DFT results

## Ba3Pd2Cu2 (C2/m), (010) surface, 8.7 Å film
HISS results
calculated E_g: 0.00 eV

## Tl4InI5 (Immm, no. 71), (0 1 0)-oriented surface, d_slab = 3.4 Å
DFT-HSE06 results
calculated E_g: 3.23 eV

## Pb4SnTe5 (I4/mmm, no. 139), (1 1 0)-oriented surface, d_slab = 9.6 Å
HSEsol results
calculated E_g: 1.06 eV
experiment: Pb0.8Sn0.2Te (alloy, Fm-3m): band gap = 0.21 eV (300 K, p-type, electrolyte contact, near-surface region, capacitance-voltage extrapolation)

## Mg8La (I4/mmm, no. 139)
mBEEF results
calculated E_g: 0.00 eV

## Sr2Cu (I4/mcm)
DFT-HSE06 results
calculated E_g: 0.00 eV

## AgAuSn (F-43m, no. 216), (1 1 0)-oriented surface, d_slab = 13.6 Å
DFT-HSE06 results
calculated E_g: 0.00 eV

## Pt3PdNi4 (P4mm), (110) surface, 7.6 Å film
DFT-r2SCAN results
calculated E_g: 0.00 eV

## Hf2TiSe4Te2 (C2/m, no. 12), two-dimensional crystal, 1 monolayer
rev-vdW-DF2 results
calculated E_g: 0.00 eV